Computed values

crystal & symmetry & functional & mean atomic volume [Å³ per atom] \\
\hline
Sn4Bi3 & R-3m & r²SCAN+rVV10 & 30.7 \\